Computed values

- Sc5TiCu6 (Immm), neutral Ti vacancy, Ti-rich: r2SCAN (remark: ends as Cu on Ti's site beside a vacancy of Cu) unrelaxed formation energy E$_{f}$ 2.25 eV, change in total magnetization 0.0 Bohr magnetons
- La$_{2}$Cu$_{2}$O$_{5}$ (Pbam), neutral V$_{O}$, 4g site at (0.21, 0.4, 0), under O-rich conditions: r2SCAN unrelaxed formation energy E$_{f}$ 3.63 eV, change in total magnetization 0.0 Bohr magnetons
- TlSe-type InGaSe$_{2}$, neutral V$_{Se}$, Se-rich regime: r2SCAN+rVV10 (remark: Another defect let the crystal relax to a form that is 35 meV per atom lower, so the crystal is unstable at 0 K) unrelaxed formation energy E$_{f}$ 3.13 eV
- C$_{20}$H$_{24}$CuN$_{18}$O$_{8}$ (P$\bar{1}$), neutral V$_{O}$, Wyckoff position 2i (0.23, 0.55, 0.92), O-rich limit: r2SCAN+rVV10 unrelaxed formation energy E$_{f}$ 1.65 eV, change in total magnetization 0.0 Bohr magnetons
- Sc2TeSe2 (Immm), neutral Se vacancy, Se-rich: r2SCAN+rVV10 unrelaxed formation energy E$_{f}$ 4.35 eV
- Cu2CdGeSeS3 (Cm), neutral S vacancy, site 2a at 0.89 0 0.75, S-rich: r2SCAN unrelaxed formation energy E$_{f}$ 3.20 eV, change in total magnetization 0.0 Bohr magnetons
- Ga$_{4}$As$_{3}$P (P$\bar{4}$3m), neutral V$_{P}$, P-rich regime: r2SCAN unrelaxed formation energy E$_{f}$ 4.22 eV, change in total magnetization 0.9 Bohr magnetons
- HfP$_{2}$ (Pnma), neutral V$_{P}$, P-rich growth conditions, 4c site at fractional coordinates (0.11, 0.25, 0.46): r2SCAN unrelaxed formation energy E$_{f}$ 1.26 eV
- GeSiO$_{4}$ (P3$_{1}$21), neutral V$_{O}$, O-rich growth conditions, 6c site at fractional coordinates (0.11, 0.7, 0.28): r2SCAN unrelaxed formation energy E$_{f}$ 5.47 eV, change in total magnetization 0.0 Bohr magnetons
- Cu2Al2Te3Se (C2), neutral Te vacancy, site 4c at 0.25 0.74 0.76, Te-rich: r2SCAN+rVV10 unrelaxed formation energy E$_{f}$ 4.30 eV, change in total magnetization 0.0 Bohr magnetons
- Zr$_{5}$Rh$_{2}$In$_{4}$ (Pbam), neutral V$_{Rh}$, Rh-rich regime: r2SCAN unrelaxed formation energy E$_{f}$ 2.64 eV, change in total magnetization 0.0 Bohr magnetons